| formula | space group | system | theory | shortest C–Sn distance among the neighbors of C and of its initial site [Å] | k<sub>stretch</sub>(C–Sn) for the Sn closest to C among those adjacent to it or to its initial site [eV/Å²] | C–Sn distance for the 2nd nearest Sn atom among the neighbors of C and of its initial site [Å] | C–Sn stretching force constant for the 2nd nearest Sn atom among the neighbors of C and of its initial site [eV/Å²] | distance r(C–Sn) to the 3rd nearest of the Sn atoms adjacent to C or to its site before relaxation [Å] | longitudinal spring constant between carbon and its 3rd nearest tin atom among the neighbors of its relaxed and initial positions [eV/Å²] |
|---|---|---|---|---|---|---|---|---|---|
| rutile SnO2 | P42/mnm | C on O's site, charge +4, C relaxed off the site, like an interstitial beside a vacancy | r²SCAN | 2.73 | 3.3 | 3.63 | 2.5 | 5.01 | 0.2 |